Q: What does r²SCAN+rVV10 give for the clean ZrN(100) surface after uptake of 14.3 F atoms/nm² (0.84 nm² cell) (remark: a rebuilt layer, which a real surface needn't reach; the slab may be too thin)?
A: The mean Bader charge (added F bonded to 2 Zr) is -0.73 e and the mean F-Zr bond length (added F bonded to 2 Zr) is 2.115 Å.

Task: estimate the r²SCAN molecular dynamics result for the recoil ejection of Si(OH) from the surface of Si₀.₅Ge₀.₅(100) with Si–Ge dimers carrying OH on the Si and H on the Ge, the Si end alternating from side to side along the row (kick along the outward normal to the group Si(OH) as a whole, which has 2 Si-Ge and 1 Si-Si bonds to the surface and whose Si lies 2.13 Å below the highest atom, 1.22 nm² cell at 0 K, one trajectory after a recoil of 8.098 eV).
Answer: kinetic energy of the Si(OH) along the normal (at 103.3 fs) 1.04 eV and kinetic energy of the Si(OH) along the normal (at 128.52 fs) 0.83 eV

Q: What does PBEsol ΔSCF on r²SCAN+rVV10 geometries give for a surface Hf atom (bonded to 6 O, and to O of the adsorbate; 3.3 Å below the adsorbate-free surface's top heavy atom) beside intact adsorbed Co(CO)3(NO) on a-HfO₂ (6.7 OH/nm²) (coverage 0.84 per nm²) (remark: its lab check passed, but had no case like this; one small patch, and a learned potential made the glass; less sure, as electrons probably drifted into a level that the hole pulls down; less sure for a transition metal in a compound)?
A: The core-level Hf 4f7/2 binding-energy shift (relative to the substrate's own line) is 0.34 eV.

Q: What does r²SCAN+rVV10 give for the band of the Hf-O stretch of O bonded to two Al and Hf (mixed with the Al-O stretch of O bonded to two Al and Hf; one mode per cell) at the reacting site after the step O-H* + HfI4 → O-HfI3* + HI on hydroxyl-covered (0001) face of alpha-Al₂O₃ with 15.3 bridged OH groups/nm² (1.4 nm² cell) (remark: the product may have lower forms)?
A: The mean length of the stretching bonds is 1.951 Å, the Cartesian force constant between the bond's two atoms (along the bond) is 16.9 eV/Å² and the share of the named motion in the band is 54 %.

Task: estimate the r²SCAN result for O-deficient orthorhombic Pca2_1 HfO₂ with uncompensated vacancies on 1.56% of the O sites ((001) film at 0% biaxial strain, Hf32O63 cell, uniform polarization reversal with oxygen crossing the cation planes, through Pbcm) (remark: not checked against measurements).
Answer: switching barrier 176.1 meV per formula unit, energy of the reversed state relative to the start, with the dopants left in place 0.0 meV per formula unit and spontaneous polarization (half the charge switched along c) 68.8 μC/cm²

Q: What does harmonic transition-state theory on rev-vdW-DF2 give for *Mo(N(CH₃)₂)4 → *Mo(CH₃NCH₂)(N(CH₃)₂)3 + *H over Al/Mo(321) (Al precoverage 5.4 atoms/nm²) (1.67 nm² cell) (remark: this method missed its lab check on clean surfaces' barriers; may be too fast, as any rise to the separated fragments isn't counted)?
A: The log10 of the forward rate constant in s⁻¹ (200 °C) is 12.0, the log10 of the forward rate constant in s⁻¹ (300 °C) is 12.2, the log10 of the forward rate constant in s⁻¹ (400 °C) is 12.3 and the log10 of the reaction probability per collision from the gas (300 °C) is 0.0.

Q: What does DD-PBE0 on HSE06 geometries give for silicon-site germanium next to silicon-site tin in α-quartz silica in No. 154 (charge -1, spin 1/2, about C1 symmetry, nucleus: O with 1 Ge at 1.71 Å and 1 Sn at 2.08 Å, 2.08 Å from the atom with the most spin) (remark: a lower, rearranged state exists)?
A: The isotropic ¹⁷O hyperfine coupling a is -125 MHz, the axial ¹⁷O hyperfine coupling b (A∥ = a + 2b) is -40.3 MHz and the net spin on the atom (in its Voronoi cell) is 0.234 electrons.

Q: What does G0W0@ωB97X-D3(BJ)//ωB97X-D3(BJ) give for gaseous benzotriazole?
A: The binding energy of occupied level 13 (counted from the highest, with levels of like energy grouped) is 18.4 eV.

Task: estimate the rev-vdW-DF2 result for the band of the antisymmetric N-C stretch of CH3 bonded to N (mixed with the rock of CH3 bonded to N; the lower in wavenumber of 2 such; 2 modes per cell) at the reacting site after the step Ta(NMe2)5 → Ta(NMe2)4* + NMe2* on clean Ru(0001) surface (1.0 nm² cell) (remark: such values missed their lab check in r2SCAN+rVV10; the product may have lower forms).
Answer: harmonic wavenumber (intensity-weighted mean) 998 cm-1

Q: What does DD-PBE0 on HSE06 geometries give for gallium-site calcium next to gallium-site iron in gallium nitride (charge -1, spin 5/2, about Cs symmetry, nucleus: Ga with 4 N at 1.89 to 1.97 Å, 3.29 Å from the atom with the most spin, mean of 2 alike)?
A: The quadrupole coupling eQVzz/h of ⁶⁹Ga is -11.3 MHz and the net spin on the atom (in its Voronoi cell) is 0.008 electrons.

Task: estimate the r²SCAN on r²SCAN+rVV10 geometries result for a surface Rh atom (bonded to 9 Rh, and to Cu of the adsorbate; level with the adsorbate-free surface's top heavy atom; one of 3 alike) beside the adsorbed product of the step Cu(acac)2 → Cu(acac)* + acac* on clean Rh(111) surface (coverage 1.01 per nm²) (remark: the product may have lower forms).
Answer: Bader charge of Rh (ground state) -0.04 e, Bader charge of Rh (with the core hole, counting its charge) -0.16 e and range of the initial-state Rh 3d5/2 shifts over the like atoms (highest less lowest) 0.08 eV

Task: estimate the optB88-vdW//rev-vdW-DF2 result for the reaction CoCp2(g) + 10 HCOOH(g) → Co(s) + 20 CO(g) + 15 H2(g) (remark: this method missed its lab check, putting depositions too far uphill).
Answer: electronic reaction energy 21.23 eV, reaction free energy with each gas at 1 bar (200 °C) 1.39 eV, reaction free energy with each gas at 1 bar (300 °C) -1.93 eV and reaction free energy with each gas at 1 bar (400 °C) -5.27 eV

Q: What does LC-ωPBE-D3(BJ)/SMD//B3LYP-D4 give for the aqueous cleavage of the Si-O bond of Si(OSiH3)(OH)2-OSiH3 (a cluster model of SiO2) by water (2 further explicit waters, in pure water, associative path) (remark: this method missed its lab check; the change with temperature is unreliable)?
A: The log10 of the Eyring rate per bond in s⁻¹ (80 °C, in pure water) is -2.3 and the log10 of the Eyring rate per bond in s⁻¹ (160 °C, in pure water) is -1.4.

Task: estimate the ωB97M-V/SMD//B3LYP-D4 result for the breaking of the Ge-O bond in a cluster model of GeO₂, Ge(OGeH₃)₂(OH)-OGeH₃, by aqueous H₂O₂ along a pathway that preserves the latter's O-O bond (3 further explicit waters, etchant at 1 mol/L, associative path) (remark: this method missed its lab check).
Answer: Gibbs energy of the reactant complex relative to the separated reactants (25 °C) 18.3 kJ/mol, Gibbs energy of the first intermediate relative to the separated reactants (adduct, 25 °C) 70.0 kJ/mol, Gibbs energy of the second intermediate relative to the separated reactants (adduct, 25 °C) 41.6 kJ/mol, Gibbs energy of the third transition state relative to the separated reactants (Ge-O breaks, 25 °C) 49.8 kJ/mol and Gibbs energy of the product complex relative to the separated reactants (25 °C) 39.3 kJ/mol

Task: estimate the PBEsol on r²SCAN geometries result for interstitial antimony diffusion in zirconium diboride in No. 191 (remark: not checked against measurements).
Answer: migration barrier (within the (001) plane) 3.38 eV, upper bound on the migration barrier (in all three dimensions) 5.88 eV, energy of the true interstitial above the lowest form, where it takes a host atom's site 3.80 eV and migration barrier as a true interstitial, never resting on a host atom's site 2.31 eV

Q: What does HSE06 give for O-vacancy defect near the interface between SiO₂ and Si(111) (0.6 Å into the amorphous SiO2 from interface 1, at a site bonded to 2 Si) (remark: one site in one model; one charge is only metastable; this method missed its lab check; includes rebonding)?
A: The vertical level above valence band of Si (charge +1 to 0) is 0.81 eV, the relaxation energy after the vertical transition (charge +1 to 0) is 1.69 eV and the mass-weighted displacement ΔQ between the charge states (+1/0) is 10.2 amu^½ Å.